Simulation summary

[rev-vdW-DF2] CH3 adsorbed on Ru/Si-terminated CsCl-type RuSi(110) precovered with 8.2 CH3 per nm², 0.97 nm² cell (remark: the surface itself rearranges; the layer rearranges into a higher form than its reference, and a lower one may exist): shortest bond from adsorbate C to surface Ru = 2.20 Å, longest C-H bond length within the adsorbate = 1.10 Å
[r²SCAN] wurtzite AlN (space group P63mc), vacancy-gallium pair (VAl–GaAl), net spin 2 μB at charge -1 and 1 μB at charge -2 (remark: such energies were too low in their lab check): vertical emission energy if radiative (electron capture at charge -1) = 2.49 eV, vertical photoionization energy (electron release from charge -2) = 3.49 eV, vertical emission energy if radiative (hole capture at charge -2) = 1.42 eV, vertical photoionization energy (hole release from charge -1) = 2.42 eV
[HISS] α-GaN, tantalum interstitial (Ta_i), net spin 0 μB at charge +3 and 1 μB at charge +2 (remark: the same atoms are lower as another defect; this method missed its lab check): transition level above valence band (+3/+2) = 2.52 eV, transition level below conduction band (+3/+2) = 1.54 eV
[GGA-PBEsol] interstitial O at the coincidence interface of tetragonal MoSi2(110) with O-terminated α-quartz SiO2(0001), one solute atom per 1.59 nm², matched at 9:7 surface cells, rotated by 19°, SiO2 strained by 4.4% and 4% (remark: the same calculation in r2SCAN missed its lab check; an idealized interface, with no sites tried inside the SiO2; the partner has distorted; the fracture surfaces are metastable; the conductor would break within itself first; the bare oxygen-rich face may have a lower form): Rice-Wang change in the work of separation per solute atom (negative if embrittling) (solute on the MoSi2 fracture surface) = 0.07 eV
[harmonic transition-state theory on optB88-vdW//rev-vdW-DF2] splitting of surface-bound Si2H6 into adsorbed SiH3SiH2 and one hydrogen adatom on the silicon-terminated (112) face of tetragonal WSi2 precovered with 16.9 fluorine atoms per square nanometer, 1.24 nm² cell (remark: the same calculation in rev-vdW-DF2 missed its lab check on clean surfaces' barriers; the surface itself rearranges; the layer rearranges into a lower form than its reference; the layer has a lower arrangement that the search missed; counts from the reactant's rearranged layer; the top may be too high, as its layer is in a higher form than the reactant's; may include a further rebuilding of the surface): log10 of the forward rate constant in s⁻¹ (200 °C) = -5.3, log10 of the forward rate constant in s⁻¹ (300 °C) = -2.3, log10 of the forward rate constant in s⁻¹ (400 °C) = -0.3, log10 of the backward rate constant in s⁻¹ (300 °C, per site at unit coverages) = 3.5
[HSE06 on r2SCAN geometries] amorphous phase of In-Ga-Zn-O with 2:1:3 cation stoichiometry, In atom (bonded to 6 O at 2.05 to 2.22 Å), defect-free, quenched sample 7 (remark: such values missed their lab check, which had only other elements; a learned potential made the glass): quadrupole coupling C_Q of ¹¹⁵In = -166 MHz
[GGA-PBEsol] bcc Mo Σ5 (310)[001] symmetrical tilt grain boundary with La impurity, one solute atom per 0.78 nm² (remark: the same calculation in r2SCAN missed its lab check): segregation energy from a substitutional site in bulk Mo (negative if bound) (most stable site) = -1.58 eV
[RPBE] W-doped Σ19(331)[1-10] symmetric tilt GB of fcc Cu, one solute atom per 1.11 nm² (remark: the same calculation in r2SCAN missed its lab check): segregation energy from a substitutional site in bulk Cu (negative if bound) (most stable site) = -0.27 eV
[rev-vdW-DF2] *H2O + *I → *HI + *OH on ScSi(010) (Sc/Si-terminated, cell axes c < a < b) (remark: not checked against measurements): reaction energy (each species adsorbed separately) = 1.06 eV
[DD-RSH-CAM] LiNbO3-type LiTaO3, nickel interstitial (Ni_i) (remark: a lower state may be missing; less sure for a partly filled d or f shell; this method missed its lab check): transition level below conduction band (+2/0) = 0.19 eV
[r2SCAN+rVV10] a single Ni adatom on Mg(0001) (remark: this method missed its lab check on barriers; the adatom is metastable, as it's lower once it enters or rearranges the surface): hopping diffusion barrier in the easiest direction = 0.078 eV
[r²SCAN] amorphous phase of In-Ga-Zn-O with 10:1:1 cation stoichiometry, In atom (with a share of the trapped electrons; neighbours O at 2.09, 2.12, 2.12 and 2.20 Å; nearest metal Ga at 2.81 Å; 2.05 Å from the defect) at an O vacancy with one H 2.5 Å away (charge -1; as H on metal; the missing O was bonded to 3 In and 1 Ga; the metals nearest to the vacant site are Ga at 1.6 Å, In at 2.1 Å, In at 2.2 Å, In at 2.4 Å and In at 3.6 Å) (remark: such values missed their lab check, which had only other elements; a learned potential made the glass; the structure isn't a minimum in HSE06; metals trap two of the electrons, and in HSE06 such forms are almost never as stable as charge +1): quadrupole coupling C_Q of ¹¹⁵In = 209 MHz, field-gradient asymmetry η = 0.15